Computed values

When a neutral Zn vacancy in Zr6FeZn (space group C2/m) (32-atom cell, from the pure elements) is calculated with r²SCAN, the formation energy is 1.4 eV.

We ran HSE06 on a neutral interstitial Li atom in Br1 Cl1 P2 Sr4 (space group P2/m) (32 atoms per supercell, pure elements as reference) (remark: doubtful: it includes the strain energy of another functional's geometry) and found that its formation energy is 1.2 eV.

We ran BEEF-vdW on neutral Rh on the Ga site in Ga1 Rh4 Sc2 Zn1 (space group P4/mmm) (32 atoms per supercell, pure elements as reference) (remark: doubtful: it includes the strain energy of another functional's geometry) and found that its formation energy is 2.8 eV.

When a neutral Cr-on-Ni antisite (next to 4 Cr and 8 Ni) in CrFeNi6 (space group P4/mmm) (32-atom cell, from the pure elements) is calculated with r2SCAN+rVV10, the formation energy is 0.9 eV.

When a neutral Zn-site vacancy (site 2 of 4) in Ca3 Sr1 Zn8 (space group Cm) (36 atoms per supercell, pure elements as reference) is calculated with GGA-PBEsol, the formation energy is 1.2 eV.

When a neutral interstitial O atom in Cs1 F6 Fe1 Ga1 (space group P312) (27 atoms per supercell, pure elements as reference) is calculated with r2SCAN+rVV10 (remark: doubtful: it includes the strain energy of another functional's geometry), the formation energy is -1.5 eV.

When the neutral Cs self-interstitial in Cs3 F1 H2 (space group P-3m1) (24 atoms per supercell, pure elements as reference) is calculated with GGA-PBEsol, the formation energy is 2.6 eV.

We ran GGA-PBEsol on neutral Hg on the Cd site (site 4 of 4) in Cd4 Hg3 Mg1 S8 (space group P3m1) (48 atoms per supercell, pure elements as reference) and found that its formation energy is 0.9 eV.

When a neutral Hf-site vacancy (site 1 of 2) in Hf2 N4 Sc1 Zr1 (space group P2/m) (32 atoms per supercell, pure elements as reference) is calculated with PET-MAD-S 1.6 (machine-learned potential), the formation energy is 2.9 eV.

We ran r²SCAN on a neutral Mg-site vacancy in Mg1 Ni1 Pd1 Sc1 (space group F-43m) (32 atoms per supercell, pure elements as reference) and found that its formation energy is 2.3 eV.

When a neutral Te-on-Mo antisite (next to 6 Te) in WMo3S2Te6 (space group Imm2) (24-atom cell, from the pure elements) is calculated with r²SCAN (remark: doubtful: it includes the strain energy of another functional's geometry), the formation energy is 3.7 eV.

When neutral Al on the Sc site (site 3 of 3) in Al1 In3 N7 Sc3 (space group R3m) (42 atoms per supercell, pure elements as reference) is calculated with r2SCAN+SOC, the formation energy is 2.1 eV.

When neutral Y on the Ir site in Ir1 Rh1 Y2 (space group P4/mmm) (32 atoms per supercell, pure elements as reference) is calculated with r2SCAN+SOC, the formation energy is 2.8 eV.

When neutral Bi on the Ca site (site 1 of 2) in Bi1 Ca2 O6 Sn1 (space group R3) (30 atoms per supercell, pure elements as reference) is calculated with PET-OMAD-S (machine-learned potential), the formation energy is 3.3 eV.

We ran r²SCAN on a neutral In-on-Ti antisite in Ti3Rh2In3 (space group P-62m) (24-atom cell, from the pure elements) and found that its formation energy is 1.3 eV.

When a neutral In-site vacancy (site 2 of 2) in Ga1 In2 N8 Sc5 (space group Cm) (32 atoms per supercell, pure elements as reference) is calculated with HSE06 (remark: doubtful: it includes the strain energy of another functional's geometry), the formation energy is 6.6 eV.